Simulation summary

| Compound | Case | Theory | Remark | Result |
|---|---|---|---|---|
| amorphous SiO$_2$ with 4.1 OH groups/nm² | Br atom (in AlBr; bonded to Al) of the adsorbed product of the step O-H* + O-AlBr2* → (O)2AlBr* + HBr (earlier: AlBr3 monomer binds at O-H and loses Br as HBr), at a coverage of 0.69/nm² | HSE06 ΔSCF on r2SCAN+rVV10 geometries | its lab check passed, but had no case like this; one small patch, and a learned potential made the glass; the surface is metastable, as it has a lower form; the product may have lower forms | core-level Br 3d5/2 binding energy (from the vacuum level of the adsorbate-free surface, calibrated to one measured line) 75.14 eV |
| adsorbate-free Cu (111) facet | Br atom (bonded to 3 Cu of the surface) of reacted SiH2Br2 (split into BrH2Si (on Cu) and Br (on Cu)), at a coverage of 1.14/nm² | PBEsol ΔSCF on r2SCAN+rVV10 geometries | its lab check passed, but had no case like this; other products may be lower | core-level Br 3d5/2 binding energy (from the Fermi level, calibrated to one measured line) 68.79 eV |